DFT results

GGA-PBEsol predicts that the (001) face of orthorhombic CoSSb (space group #61) (17.3 Å thick film) has a work function Φ of 4.61 eV. GGA-PBE gives the (110) surface of chalcopyrite AgGaS2 (space group I-42d) (4.1 Å film) an ionisation energy of 6.33 eV. PBE+D3 predicts that the (100) face of β-AgMgSb (11.1 Å thick film) has a work function Φ of 4.12 eV. GGA-PBE gives a neutral In-on-Au antisite (next to 3 Ag, 6 Au and 2 In) in Au3AgIn (space group P3m1) (30-atom cell) (remark: doubtful) a DOS near EF (about ±0.4 eV) of 0.368 states/eV per atom.